Cd4Co (I4/m, No. 87), +2.25% (001) biaxial strain by PET-OMat-S (machine-learned potential) -> lowest ω_opt(Γ) (< 0 if imaginary) 22.61 cm-1
SrCu2O2 (I41/amd, No. 141), -1.6% [110] uniaxial strain by r2SCAN -> lowest ω_opt(Γ) (< 0 if imaginary) 55.26 cm-1, one-third of the trace of the high-frequency dielectric tensor 5.577, n_avg (long-wavelength limit, mean over directions) 2.362
stannite Cu2HgGeS4 (I-42m), -0.5% biaxial strain in the (110) plane by PBEsol -> lowest ω_opt(Γ) (< 0 if imaginary) 43.01 cm-1
Cs2AuBr (P4/mmm), on the lattice of Cs2AuCl by r2SCAN -> lowest ω_opt(Γ) (< 0 if imaginary) 49.90 cm-1
Mn2CoZn (P4mm, No. 99), P = 2.5 GPa by HSE06 -> lowest ω_opt(Γ) (< 0 if imaginary) 152.3 cm-1
InPd (P63/mmc, No. 194) by HSE06 -> lowest ω_opt(Γ) (< 0 if imaginary) 119.6 cm-1
WMnMoAl (F-43m, No. 216), cell parameters taken from WMnFeAl by MACE-MPA-0 (machine-learned potential) -> lowest ω_opt(Γ) (< 0 if imaginary) 209.2 cm-1
VSi2 (Fddd), -0.5% biaxial strain in the (100) plane by r2SCAN -> lowest ω_opt(Γ) (< 0 if imaginary) 208.1 cm-1
NiWO4 (P2/c), -3% biaxial strain in the (100) plane by r2SCAN (remark: not the ground state) -> lowest ω_opt(Γ) (< 0 if imaginary) 103.7 cm-1
CoGe (Pnma), -2% biaxial strain in the (010) plane by PET-OMAD-S (machine-learned potential) -> lowest ω_opt(Γ) (< 0 if imaginary) 104.5 cm-1
Zn4SSeTe2 (R3m) by Stillinger-Weber (force field) -> lowest ω_opt(Γ) (< 0 if imaginary) 48.80 cm-1
TaV2W2Mo (Amm2, No. 38) by PET-OMAD-S (machine-learned potential) -> lowest ω_opt(Γ) (< 0 if imaginary) 117.7 cm-1
BeZnTe2 (Pmn21) by r2SCAN -> lowest ω_opt(Γ) (< 0 if imaginary) 55.35 cm-1, one-third of the trace of the high-frequency dielectric tensor 7.368, n_avg (long-wavelength limit, mean over directions) 2.715
NaBaAgHfSe4 (I-4, No. 82) by PBEsol -> lowest ω_opt(Γ) (< 0 if imaginary) 24.41 cm-1
W2IrNi (Pmm2, No. 25), +1.5% [100] uniaxial strain by HSE06 -> lowest ω_opt(Γ) (< 0 if imaginary) 82.41 cm-1
rubidium hexachlorozirconate (Rb2ZrCl6) (R-3, No. 148) by HSE06+D3(BJ) -> lowest ω_opt(Γ) (< 0 if imaginary) 22.13 cm-1